compound  system  functional  remark  top-interface CBO shift from the stoichiometric-interface value [eV]
short-circuited Mo(110)/wurtzite Al₀.₆₇Sc₀.₃₃N(0001)/Mo(110) capacitor  8 cation planes thick, ordered alloy with zigzag chains of the rarer cation, bcc Mo strained to fit the film, single domain, with Mg in place of all the outermost cations at its top interface, polarized away from the top interface  RPBE on r2SCAN+rVV10 geometries  not checked against measurements  0.52
MFM capacitor at V = 0 (film: Pca21 Hf₀.₅Zr₀.₅O₂ (001), both electrodes: TaN (111) with Ta termination)  8 cation planes thick, ordered alloy, rock-salt TaN strained to fit the film, abrupt single-domain model, polarization counted from cubic fluorite, with 1/2 O removed and 1/2 F added for each outermost cation at its top interface, polarized toward the top interface  PBEsol on r2SCAN+rVV10 geometries  not checked against measurements; an electrode reconstructed; an electrode reconstructed in the reference capacitor  -0.27
MFM capacitor at V = 0 (film: Pca21 Hf₀.₅Zr₀.₅O₂ (001), both electrodes: TiN (111) with Ti termination)  8 cation planes thick, ordered alloy, rock-salt TiN strained to fit the film, abrupt single-domain model, polarization counted from cubic fluorite, with 1/2 O added and 1/2 H added for each outermost cation at its top interface, polarized away from the top interface  LDA on r2SCAN+rVV10 geometries  not checked against measurements; the film became distorted at an interface; the reference film became distorted at an interface  -0.11